Calculated properties

Nb3WAl2C2 in P3m1, neutral Al vacancy (next to 6 Al and 6 Nb), 32-atom cell, from the pure elements by DFT-PBEsol → formation energy 3.30 eV
NaSrBi in P-62m by DFT-PBEsol → lowest optical phonon frequency at Γ (imaginary shown as negative) 56.87 cm⁻¹
In3Ga3As2Sb4 in #25, Si replacing Ga (SiGa) (site 1 of 3), site fraction 1/6 by hybrid DFT (HSE06) (remark: doubtful: it includes the strain energy of another functional's geometry) → substitution energy E_sub 1.52 eV
(110) MgV2Ir3 surface in #123, 9.9 Å thin film by r2SCAN+SOC (remark: doubtful: it includes the strain energy of another functional's geometry) → surface energy σ 2.49 J/m2
Ti4VIr3 in I4/mmm by r2SCAN+SOC → mean density of states in a window of roughly ±0.2 eV centred on E_F 0.436 states/eV per atom
Au2Cu3InSn6 in #148, neutral missing Cu atom (VCu) (next to 1 Au, 1 In and 6 Sn), pure-element reservoirs, 24-atom supercell by optPBE-vdW (remark: doubtful: it includes the strain energy of another functional's geometry) → formation energy -0.16 eV
(001) Y2Pt6Si surface in #12, 11.7 Å thin film by vdW-DF3-opt1 (remark: doubtful: it includes the strain energy of another functional's geometry) → surface energy σ 1.16 J/m2
Al2AsSb in #43 by DFT-PBEsol (remark: doubtful) → conduction-band effective mass 0.32 m_0
BaOsCoO6 in #149, neutral F at an interstitial site (F_i), 27-atom supercell by DFT-PBEsol → M_tot per cell 2 μB, highest spin magnetic moment among all atomic sites 0.386 μB
(100) MgScZr surface in #129, 8.0 Å thin film by HISS → work function 3.23 eV
(010) Be2ZnSe3 surface in #9, 11.3 Å thin film by DFT (LDA) (remark: doubtful: it includes the strain energy of another functional's geometry) → surface energy σ 0.74 J/m2
(100) BaGaSbF surface in #129, 9.6 Å thin film by hybrid DFT (HSE06) → CBM depth below vacuum 3.02 eV
RbNiC2N2Cl in I4/mmm, neutral C-on-Cl antisite, 28-atom cell by OFR2 → computed ε(lowest unoccupied) − ε(highest occupied) 0.160 eV
BeHg3Te2S2 in Amm2 by DFT (LDA) → average volume per atom 25.7 Å³ per atom
K2HfTaO6 in #225 by DFT (r2SCAN) → mean density of states in a window of roughly ±0.4 eV centred on E_F 0.487 states/eV per atom
NbMo2RuN4 in P3m1, neutral Ru-on-Mo antisite (site 2 of 2), 32-atom cell by hybrid DFT (HSE06) → mean density of states in a window of roughly ±0.4 eV centred on E_F 0.351 states/eV per atom